Simulation summary

crystal; case; theory; remark; segregation energy from a substitutional site in bulk Rh (negative if bound) (most stable site) [eV]
sigma-5 (310)[001] symmetric tilt grain boundary in fcc Rh with Mg impurity; solute coverage of one atom per 0.91 nm²; DFT-PBEsol; the same calculation in r2SCAN missed its lab check; -0.58